Simulation summary

Sr5Si3 (#140), (101) surface, outermost layer half a layer of Sr, subsurface Sr and Si by r²SCAN -> work function 2.5 eV
Zr5CuSn3 (#193), (0001) surface, outermost layer Zr (out of Zr2Cu), subsurface Zr3Sn3 by r²SCAN -> work function 3.3 eV
MnSnSb (#69), (001) surface, outermost layer Sb, subsurface 2 Mn by r²SCAN -> work function 4.6 eV
Cu2ZnGeTeS3 (#8), (20-1) surface, outermost layer Ge, subsurface 2 S by r²SCAN -> work function 5.4 eV
AgTi3S6 (#163), (0001) surface, outermost layer half a layer of Ag, subsurface 3 S by r²SCAN -> work function 4.2 eV
W3CoB3 (Cmcm), (001) surface, ending in WB over WB and WB by r²SCAN -> work function 4.4 eV
Pd4Se (#114), (001) surface, outermost layer Se, subsurface 2 Pd by r²SCAN -> work function 5.1 eV
WBe12 (#139), (110) surface, outermost layer half a layer of Be, subsurface 2 Be and 2 Be by r²SCAN -> work function 4.9 eV